Calculated properties

compound	system	functional	remark	result
interstitial Cl in the subsurface of Si-terminated NbSi2(10-12)	Cl coverage of 1.0 atoms/nm², most favorable site at most 2.15 Å beneath the surface	rev-vdW-DF2	this method missed its lab check on pure metals; a host atom moved far off its site; metastable, as a structure with a displaced host atom lies over 1 eV lower	absorption energy of chlorine with respect to gaseous HCl minus half a molecule of H2 (negative values are exothermic) 5.08 eV
interstitial C in the subsurface of Al-terminated Al3Ti(110)	C coverage of 1.4 atoms/nm², most favorable site at most 2.15 Å beneath the surface	r2SCAN+rVV10 on rescaled rev-vdW-DF2 geometries	the same calculation in rev-vdW-DF2 missed its lab check on pure metals	C incorporation energy referenced to gaseous CH4 minus 2 H2 (negative means exothermic) 1.29 eV; relative energy vs. surface C -1.09 eV
F in a subsurface interstitial site below the N-terminated (10-11) face of TaN in the ε phase	1.2 F atoms/nm², lowest-energy site 2.15–4.3 Å below the surface	RPBE on rescaled rev-vdW-DF2 geometries	the same calculation in rev-vdW-DF2 missed its lab check on pure metals	absorption energy of fluorine with respect to gaseous HF minus half a molecule of H2 (negative values are exothermic) 2.06 eV; relative energy vs. surface F 4.29 eV
Ni/Si-terminated NiSi(010) with S in a subsurface interstitial position	axes b < a < c, 1.7 S atoms/nm², most stable site up to 2.15 Å deep	rev-vdW-DF2	this method missed its lab check on pure metals; metastable, as a structure with a displaced host atom lies over 1 eV lower	sulfur absorption energy from H2S gas with release of H2 gas (positive = endothermic) 2.38 eV; relative energy vs. surface S 4.29 eV